{"formula": "BiIn₂SbS₂", "sg": "Cm, no. 8", "xc": "r2SCAN+D3(BJ)", "volume [Å3/atom]": 29.8}
{"formula": "GaScYN₃", "sg": "P3m1, no. 156", "xc": "DFT (LDA)", "average electron effective mass [m_0]": 0.34}
{"formula": "Sc₄SSe₃Te₂", "sg": "R3m, no. 160", "xc": "rVV10", "wavenumber of the lowest-lying optical phonon at the Brillouin zone centre (negative if imaginary) [cm⁻¹]": 17.66}
{"formula": "TaLiTe₂", "sg": "P6₃/mmc, no. 194", "xc": "MS-B86bl", "hole eff. mass (directional harmonic avg.) [m_0]": 0.935}